Compound	Space group	Functional	Result
La3TeS2	P-3m1	r2SCAN+rVV10	average Bader volume per La atom 23.4 Å3; average Bader volume per Te atom 40.4 Å3; average Bader volume per S atom 28.4 Å3
RbMg(CO3)2	C2/c	DFT-r2SCAN	average Bader volume per Rb atom 25.4 Å3; average Bader volume per Mg atom 4.7 Å3; average Bader volume per C atom 3.1 Å3; average Bader volume per O atom 16.1 Å3
TlLaMgTe3 (thallium lanthanum magnesium telluride)	Cmcm	r2SCAN+rVV10	average Bader volume per Tl atom 33.1 Å3; average Bader volume per La atom 23.5 Å3; average Bader volume per Mg atom 7.2 Å3; average Bader volume per Te atom 49.2 Å3
SrHgGeSe4	Ama2	r2SCAN+rVV10	average Bader volume per Sr atom 20.0 Å3; average Bader volume per Hg atom 25.2 Å3; average Bader volume per Ge atom 15.0 Å3; average Bader volume per Se atom 33.2 Å3
Sc2MgZrN	P4/mmm	DFT-r2SCAN	average Bader volume per Sc atom 14.4 Å3; average Bader volume per Mg atom 11.9 Å3; average Bader volume per Zr atom 35.8 Å3; average Bader volume per N atom 14.9 Å3
Cs2Bi2Al2O7 (cesium bismuth aluminum oxide)	P-3m1	DFT-r2SCAN	average Bader volume per Cs atom 33.7 Å3; average Bader volume per Bi atom 28.0 Å3; average Bader volume per Al atom 3.6 Å3; average Bader volume per O atom 18.3 Å3
intermetallic SrCuZn3	Cmcm	DFT-r2SCAN	average Bader volume per Sr atom 19.0 Å3; average Bader volume per Cu atom 19.8 Å3; average Bader volume per Zn atom 19.4 Å3
Mn2NbAl	P4/mmm	DFT-r2SCAN	average Bader volume per Mn atom 15.3 Å3; average Bader volume per Nb atom 16.0 Å3; average Bader volume per Al atom 12.7 Å3
RbPbBr2Cl	I4/mcm	r2SCAN+rVV10	average Bader volume per Rb atom 32.4 Å3; average Bader volume per Pb atom 24.1 Å3; average Bader volume per Br atom 42.5 Å3; average Bader volume per Cl atom 39.1 Å3
Ba2PdP2 (barium palladium phosphide)	C2/m	r2SCAN+rVV10	average Bader volume per Ba atom 26.9 Å3; average Bader volume per Pd atom 22.6 Å3; average Bader volume per P atom 27.9 Å3
Y11In6Ge4 (yttrium indium germanide)	I4/mmm	DFT-r2SCAN	average Bader volume per Y atom 17.8 Å3; average Bader volume per In atom 34.0 Å3; average Bader volume per Ge atom 35.1 Å3
intermetallic K4Sn9	P2_1/c	DFT-r2SCAN	average Bader volume per K atom 25.8 Å3; average Bader volume per Sn atom 44.1 Å3
NaAgBiCl5 (sodium silver bismuth chloride)	C2/c	r2SCAN+rVV10	average Bader volume per Na atom 10.1 Å3; average Bader volume per Ag atom 23.1 Å3; average Bader volume per Bi atom 20.4 Å3; average Bader volume per Cl atom 32.9 Å3
MnFeI4 (manganese iron iodide)	P-42c	r2SCAN+U+rVV10	average Bader volume per Mn atom 16.5 Å3; average Bader volume per Fe atom 15.9 Å3; average Bader volume per I atom 48.9 Å3
intermetallic MgPt3	I4/mmm	DFT-r2SCAN	average Bader volume per Mg atom 4.9 Å3; average Bader volume per Pt atom 18.7 Å3
intermetallic BaMgPt2In	I-4m2	DFT-r2SCAN	average Bader volume per Ba atom 25.4 Å3; average Bader volume per Mg atom 6.8 Å3; average Bader volume per Pt atom 31.6 Å3; average Bader volume per In atom 21.9 Å3
Rb3Tl3SnO8 (rubidium thallium tin oxide)	R-3m	DFT-r2SCAN	average Bader volume per Rb atom 23.6 Å3; average Bader volume per Tl atom 16.7 Å3; average Bader volume per Sn atom 10.6 Å3; average Bader volume per O atom 15.0 Å3
KUAu2Sb2 (potassium uranium gold antimonide)	P-3m1	r2SCAN+rVV10	average Bader volume per K atom 22.4 Å3; average Bader volume per U atom 21.8 Å3; average Bader volume per Au atom 27.9 Å3; average Bader volume per Sb atom 34.2 Å3
Ag3SbTe4	Pmn2_1	r2SCAN+rVV10	average Bader volume per Ag atom 25.2 Å3; average Bader volume per Sb atom 29.1 Å3; average Bader volume per Te atom 38.7 Å3
RbTl2CaCl5	Immm	r2SCAN+rVV10	average Bader volume per Rb atom 31.6 Å3; average Bader volume per Tl atom 33.0 Å3; average Bader volume per Ca atom 12.3 Å3; average Bader volume per Cl atom 34.1 Å3
KNaMoO2F4	P4/nmm	DFT-r2SCAN	average Bader volume per K atom 18.3 Å3; average Bader volume per Na atom 8.4 Å3; average Bader volume per Mo atom 8.4 Å3; average Bader volume per O atom 17.9 Å3; average Bader volume per F atom 15.6 Å3
intermetallic V3Cr3Mn2	Pmmm	DFT-r2SCAN	average Bader volume per V atom 11.4 Å3; average Bader volume per Cr atom 13.3 Å3; average Bader volume per Mn atom 14.7 Å3
intermetallic CaPdAgAu	I-4m2	DFT-r2SCAN	average Bader volume per Ca atom 11.9 Å3; average Bader volume per Pd atom 20.4 Å3; average Bader volume per Ag atom 19.2 Å3; average Bader volume per Au atom 23.4 Å3
Pu3PN3	R-3	DFT-r2SCAN	average Bader volume per Pu atom 19.8 Å3; average Bader volume per P atom 26.9 Å3; average Bader volume per N atom 13.8 Å3